Simulation summary

When Cs3Sb2 in C2/c is calculated with r2SCAN+rVV10, the D(E_F) with spin-orbit interaction is 0.69 per eV per atom.
We ran HSE06 on C14H20BN in P2_1/m and found that its theoretical band-gap energy is 3.62 eV.
When Zr2MnFe in P4/mmm is calculated with r2SCAN, the ⟨q_Bader⟩(Zr) is 1.08 e, the ⟨q_Bader⟩(Mn) is -0.88 e and the ⟨q_Bader⟩(Fe) is -1.28 e.
When Ba2PbAs2O6 in R-3m is calculated with r2SCAN, the convex hull distance ΔE_hull is 80 meV atom⁻¹, the cohesive energy is 4.77 eV/atom, the crystal density is 6.34 g/cm³ and the SOC-corrected formation energy is -2.039 eV/atom.
When CaLaRu2Si4 in Pm is calculated with r2SCAN, the density of states at the Fermi level is 0.33 per eV per atom.
When Ba3Ni7Al2 in R-3m is calculated with r2SCAN, the reflectivity at 450 nm is 50 %, the reflectivity at 550 nm is 51 %, the reflectivity at 633 nm is 57 % and the reflectivity at 650 nm is 58 %.
We ran r2SCAN+rVV10 on K4Ta2S11 in P-1 and found that its ⟨V_Bader⟩(K) is 20.9 Å^3, its ⟨V_Bader⟩(Ta) is 12.0 Å^3 and its ⟨V_Bader⟩(S) is 29.7 Å^3.
When La3Pt2Cu4 in C2/m is calculated with r2SCAN, the lanthanum 5d density of states at the Fermi energy per eV per lanthanum atom is 1.10, the lanthanum 4f density of states at the Fermi energy per eV per lanthanum atom is 0.10, the platinum 5d density of states at the Fermi energy per eV per platinum atom is 0.18 and the copper 3d density of states at the Fermi energy per eV per copper atom is 0.090.
We ran r2SCAN+rVV10 on C13H11Br2NO in P-1 and found that its N 2p electron count per atom (filled states) is 2.9, its centre of gravity of the occupied N 2p states with respect to the top of the valence band is -7.21 eV, its Br 4p electron count per atom (filled states) is 5.3 and its centre of gravity of the occupied Br 4p states with respect to the top of the valence band is -1.30 eV.
We ran r2SCAN on TlBiMg2O6 in R3 and found that its convex hull distance ΔE_hull is 0.0 meV atom⁻¹, its cohesive energy is 4.21 eV/atom, its crystal density is 7.65 g/cm³ and its SOC-corrected formation energy is -1.670 eV/atom.
When CsNaPdAs2 in Cmcm is calculated with r2SCAN, the non-SOC r2SCAN band gap is 0.81 eV.
We ran HSE06 on (NH4)2S2O5 in Pnma and found that its theoretical direct band gap is 4.99 eV and its theoretical fundamental gap including spin–orbit effects is 4.99 eV.
We ran r2SCAN on Y2ScRhGa3Sn2 in Amm2 and found that its Y 4d electron count per atom (filled states) is 2.1, its barycentre of the filled part of the Y 4d band referenced to the Fermi energy is -2.68 eV, its Sc 3d electron count per atom (filled states) is 1.8, its barycentre of the filled part of the Sc 3d band referenced to the Fermi energy is -2.11 eV, its Rh 4d electron count per atom (filled states) is 8.3 and its barycentre of the filled part of the Rh 4d band referenced to the Fermi energy is -3.01 eV.
When Ta5V in Cmcm is calculated with r2SCAN, the Ta 5d electron count per atom (filled states) is 4.0, the barycentre of the filled part of the Ta 5d band referenced to the Fermi energy is -1.79 eV, the V 3d electron count per atom (filled states) is 3.9 and the barycentre of the filled part of the V 3d band referenced to the Fermi energy is -1.33 eV.
When SrRhNpO6 in P-31c is calculated with r2SCAN, the enthalpy of formation is -2.39 eV/atom.
When Ca3Pt3Cu in Cmcm is calculated with r2SCAN, the ⟨q_Bader⟩(Ca) is 1.38 e, the ⟨q_Bader⟩(Pt) is -1.36 e and the ⟨q_Bader⟩(Cu) is -0.07 e.
When ScPtAlSi in Cmc2_1 is calculated with r2SCAN, the Drude plasma frequency is 3.78 eV, the rms Fermi velocity ⟨v_F²⟩^(1/2) is 6.03 ×10⁵ m/s, the ρλ is 22.4 ×10⁻¹⁶ Ω m², the minimum plasma energy ħω_p is 3.58 eV, the largest principal plasma frequency is 3.91 eV and the product of resistivity and electron mean free path along the most favourable axis is 20.3 ×10⁻¹⁶ Ω m².
When PtRh2Te6 in P-31m is calculated with r2SCAN+rVV10, the ⟨q_Bader⟩(Pt) is -0.46 e, the ⟨q_Bader⟩(Rh) is -0.21 e and the ⟨q_Bader⟩(Te) is 0.15 e.
When BaSrCaAg in P4mm is calculated with r2SCAN, the ⟨q_Bader⟩(Ba) is 0.82 e, the ⟨q_Bader⟩(Sr) is 0.33 e, the ⟨q_Bader⟩(Ca) is 0.55 e and the ⟨q_Bader⟩(Ag) is -1.69 e.
We ran r2SCAN on TlP3O9 in Cc and found that its ⟨V_Bader⟩(Tl) is 15.2 Å^3, its ⟨V_Bader⟩(P) is 2.9 Å^3 and its ⟨V_Bader⟩(O) is 16.7 Å^3.
We ran r2SCAN on BaCa2Au9 in R-3m and found that its mean imaginary dielectric constant ε₂ due to interband transitions at wavelengths of 800 to 2500 nm is 47.
When RbTlNpTe3 in P2_1/m is calculated with r2SCAN+rVV10, the highest spin moment in any atom-centred sphere is 3.62 μ_B.
We ran r2SCAN+U on Ac4NiAl3O12 in I4/mmm and found that its convex hull distance ΔE_hull is 24 meV atom⁻¹, its crystal density is 8.84 g/cm³ and its SOC-corrected formation energy is -3.355 eV/atom.
We ran r2SCAN+U shifted to the HSE06 gap on RbCeCoO4 in P2_1/m and found that its RI at 589 nm (close to the ab-plane normal) is 1.98, its n_b(589 nm) is 2.06 and its index of refraction at 589 nm along a principal axis tilted 6° from a is 2.29.